DFT results

SevenNet-l3i5 (machine-learned potential) gives Bi2MnFeO6 in R3 (+3% biaxial strain in the (0001) plane) a strain-induced change in total energy of 16.63 meV/atom and an average in-plane stress (σxx + σyy)/2 (tensile > 0) of 6.822 GPa.

SevenNet-l3i5 (machine-learned potential) predicts that ZnSiAsSb in R3m (+1% equibiaxial strain in (0001), other strain components zero) has a strain-induced change in total energy of 1.563 meV/atom and an average in-plane stress (σxx + σyy)/2 (tensile > 0) of 0.974 GPa.

PET-MAD-S 1.6 (machine-learned potential) gives BaAl4 in I4/mmm (under biaxial strain of -4.5% in the (100) plane) a strain-induced change in total energy of 38.85 meV/atom and an average in-plane stress (σxx + σyy)/2 (tensile > 0) of -6.419 GPa.

GGA-PBEsol gives PdNiSi2 in Pmc21 (uniaxial strain ∥ [001]: +1%) (remark: doubtful) a strain-induced change in total energy of 0.922 meV/atom.

CHGNet 0.3.0 (machine-learned potential) predicts that HfZrCN in R3m (under biaxial strain of -3.6% in the (10-10) plane) has a strain-induced change in total energy of 33.98 meV/atom and an average in-plane stress (σxx + σyy)/2 (tensile > 0) of -13.17 GPa.

MACE-MPA-0 (machine-learned potential) predicts that ordered Sn0.2Ge0.4Si0.4 in Cm (-3% equibiaxial strain in (100), other strain components zero) has a strain-induced change in total energy of 24.17 meV/atom and an average in-plane stress (σxx + σyy)/2 (tensile > 0) of -5.793 GPa.

MACE-MPA-0+D3(BJ) (machine-learned potential) predicts that beta-gallium monosulfide (+2% equibiaxial strain in (0001), other strain components zero) has a strain-induced change in total energy of 7.480 meV/atom and an average in-plane stress (σxx + σyy)/2 (tensile > 0) of 2.548 GPa.

PET-OMAD-S (machine-learned potential) gives ordered Zr0.25Ti0.75O2 in P2/m (+3% equibiaxial strain in (100), other strain components zero) a strain-induced change in total energy of 29.43 meV/atom and an average in-plane stress (σxx + σyy)/2 (tensile > 0) of 13.62 GPa.

GGA-PBEsol gives InGaZnO4 in R3m (-1.5% uniaxial strain along [0001]) a strain-induced change in total energy of 1.555 meV/atom and a tension-positive uniaxial stress of -2.657 GPa.

GGA-PBE gives In2AlAsSb2 in Imm2 (-1.5% biaxial strain in the (001) plane) a strain-induced change in total energy of 3.064 meV/atom and an average in-plane stress (σxx + σyy)/2 (tensile > 0) of -1.040 GPa.

PET-OMat-S (machine-learned potential) gives TaNbO5 in P2/m (under +0.75% shear between [001] and [010]) a strain-induced change in total energy of -0.248 meV/atom and a shear stress of 0.160 GPa.

rigid-ion Morse (force field) predicts that ilmenite-type manganese metastannate in R-3 (under biaxial strain of -2.25% in the (0001) plane) has a strain-induced change in total energy of 12.16 meV/atom and an average in-plane stress (σxx + σyy)/2 (tensile > 0) of -7.265 GPa.

r²SCAN+D3(BJ) predicts that CdZn3S2Se2 in R3m (+2.4% biaxial strain in the (11-20) plane) has a strain-induced change in total energy of 9.718 meV/atom and an average in-plane stress (σxx + σyy)/2 (tensile > 0) of 2.894 GPa.

GGA-PBEsol gives Cu3TaSe2S2 in Cmm2 (under biaxial strain of +1% in the (001) plane) a strain-induced change in total energy of 1.129 meV/atom and an average in-plane stress (σxx + σyy)/2 (tensile > 0) of 1.015 GPa.

r²SCAN predicts that In4AlP2Sb3 in Imm2 (under biaxial strain of +1% in the (001) plane) has a strain-induced change in total energy of 1.434 meV/atom and an average in-plane stress (σxx + σyy)/2 (tensile > 0) of 0.760 GPa.

MACE-MPA-0 (machine-learned potential) gives TiTaSiGe in Pmmm (+2% biaxial strain in the (001) plane, other dimensions held) a strain-induced change in total energy of 12.32 meV/atom and an average in-plane stress (σxx + σyy)/2 (tensile > 0) of 5.917 GPa.